Simulation summary

Hf2ZrNbN4 (P3m1) by r²SCAN => ρ 10.81 g cm⁻³, average distance from each atom to its closest neighbor 2.240 Å, cell length a 3.106 Å, length of lattice vector c 10.98 Å, mean bond length between the Zr site and its 6 nearest neighbours 2.292 Å
AlB2-type BaGa2 by r²SCAN => ρ 5.306 g cm⁻³, average distance from each atom to its closest neighbor 2.901 Å, cell length a 4.401 Å, length of lattice vector c 5.164 Å, mean bond length between the Ga site and its 10 nearest neighbours 3.376 Å [measured: a = 4.432, c = 5.064 Å (AlB2 type)]
HfAuAl (F-43m) by r²SCAN => ρ 11.02 g cm⁻³, average distance from each atom to its closest neighbor 2.701 Å, cell length a 6.237 Å, mean bond length between the Hf site and its 4 nearest neighbours 2.701 Å
ordered Cd0.75Zn0.25Te (Pmm2) by HSE => ρ 5.631 g cm⁻³, average distance from each atom to its closest neighbor 2.754 Å, cell length a 4.556 Å, length of lattice vector b 9.134 Å, length of lattice vector c 6.470 Å, average bond length from Te to its 4 closest atoms 2.798 Å
Cu3Ni (Pmm2) by r²SCAN => ρ 9.284 g cm⁻³, average distance from each atom to its closest neighbor 2.482 Å, cell length a 2.516 Å, length of lattice vector b 4.113 Å, length of lattice vector c 4.309 Å, mean bond length between the Ni site and its 12 nearest neighbours 2.506 Å
Y2AgPt5P2 (I4mm) by r²SCAN => ρ 12.50 g cm⁻³, average distance from each atom to its closest neighbor 2.461 Å, cell length a 5.651 Å, length of lattice vector c 11.01 Å, mean nearest-neighbour distance of Pt 2.340 Å, mean nearest-neighbour distance of Ag 2.356 Å
MgZnGe (F-43m) by r²SCAN => ρ 4.854 g cm⁻³, average distance from each atom to its closest neighbor 2.622 Å, cell length a 6.056 Å, mean bond length between the Ge site and its 4 nearest neighbours 2.622 Å
Hf3NbBi2P2 (P3m1) by r²SCAN => ρ 11.04 g cm⁻³, average distance from each atom to its closest neighbor 2.650 Å, cell length a 3.814 Å, length of lattice vector c 13.23 Å, mean bond length between the Nb site and its 3 nearest neighbours 2.499 Å